First-principles data

formula, space group, method, permittivity at 633 nm (ε1), permittivity at 633 nm (ε2)
Sr2Au4InGe3, #115, r²SCAN, -3.0, 12